Simulation summary

We ran LDA on Ti₃MoCN (Imm2) and found that its electronic DOS in a window of about ±0.2 eV centered on the Fermi energy is 0.504 states/eV per atom.
We ran LDA on Ni₂AuGa (P4/mmm) (remark: doubtful: the average over energy may be far from the value at the Fermi level itself, and can even change the other way) and found that its electronic DOS in a window of about ±0.2 eV centered on the Fermi energy is 0.453 states/eV per atom and its avg. Fermi velocity vF is 2.237 10⁵ m/s.
When In₂Bi₂Te₅ (P-3m1) is calculated with LDA, the electronic DOS in a window of about ±0.2 eV centered on the Fermi energy is 0.367 states/eV per atom.
When Ta₃Mo₅ (Im-3m) is calculated with PBEsol, the electronic DOS in a window of about ±0.2 eV centered on the Fermi energy is 0.498 states/eV per atom, the VRH shear modulus G is 101.2 GPa, the Young's modulus E in the Hill approximation is 268.3 GPa, the elastic constant C11 is 442.9 GPa, the elastic constant C12 is 163.4 GPa and the elastic constant C44 is 81.37 GPa.
We ran HSE06 on Hf₂W₃CN₄ (P3m1) and found that its electronic DOS in a window of about ±0.2 eV centered on the Fermi energy is 0.299 states/eV per atom.
When BaPtN (P4₂/mmc) is calculated with PBEsol, the electronic DOS in a window of about ±0.2 eV centered on the Fermi energy is 0.282 states/eV per atom, the VRH shear modulus G is 45.32 GPa, the Young's modulus E in the Hill approximation is 118.7 GPa, the elastic constant C11 is 270.9 GPa, the elastic constant C12 is 57.71 GPa and the elastic constant C13 is 53.82 GPa.
When LuTiSn (P4/nmm) is calculated with LDA, the electronic DOS in a window of about ±0.2 eV centered on the Fermi energy is 0.909 states/eV per atom.
We ran r2SCAN on Ta₂VC₂Si (I4mm) and found that its electronic DOS in a window of about ±0.2 eV centered on the Fermi energy is 0.346 states/eV per atom, its polarization-averaged intraband plasma energy is 2.967 eV, its ħω_p,ab is 3.596 eV, its intraband plasma frequency ωp (E ∥ c) is 0.744 eV, its direction-averaged ρλ is 24.89 10⁻¹⁶ Ω m² and its basal-plane ρλ is 17.23 10⁻¹⁶ Ω m².
When zirconium disilicide (ZrSi₂) (P6/mmm) is calculated with HSE12s, the electronic DOS in a window of about ±0.2 eV centered on the Fermi energy is 0.437 states/eV per atom and the avg. Fermi velocity vF is 8.685 10⁵ m/s.
When WNbS2Se2 (P-6m2) is calculated with HSE06+D3(BJ), the electronic DOS in a window of about ±0.2 eV centered on the Fermi energy is 0.333 states/eV per atom, the VRH shear modulus G is 45.47 GPa, the Young's modulus E in the Hill approximation is 111.9 GPa, the elastic constant C11 is 216.3 GPa, the elastic constant C12 is 60.87 GPa and the elastic constant C13 is 12.84 GPa.
We ran PBEsol on Ti₂PdAg (Fm-3m) (at the lattice parameters of Sc₂PdAg) and found that its electronic DOS in a window of about ±0.2 eV centered on the Fermi energy is 1.556 states/eV per atom, its avg. Fermi velocity vF is 2.099 10⁵ m/s, its spin polarisation near the Fermi level is 31.83 % and its highest spin moment of any atom is 0.678 μ_B.
When ordered Mg₀.₅Cd₀.₅PbSb₂ (I-4) is calculated with r2SCAN, the electronic DOS in a window of about ±0.2 eV centered on the Fermi energy is 0.040 states/eV per atom.